H-terminated Si(111) (one H per surface Si atom), band of the skeletal bend at Mo bonded to Cl, two O and Si (mixed with the motion of the slab's own bonds; one mode per cell) at the reacting site after the step Si-H* + MoO2Cl2 → Si-MoO2Cl* + HCl, in-plane cell area of 1.2 nm²
functional: r2SCAN+rVV10
remark: the product may have lower forms; less sure, as it couples to atoms that were held
harmonic wavenumber: 321 cm^-1
harmonic vibrational frequency upon H-to-D isotopic substitution: 321 cm^-1